[r2SCAN meta-GGA] Be5Lu in P6/mmm: line resistivity at 8 nm linewidth and 300 K (square cross-section, r2SCAN) = 17.2 micro-ohm cm
[r2SCAN meta-GGA] Ag7Mg in P-6m2: magnetization M = 0.00 μ_B/atom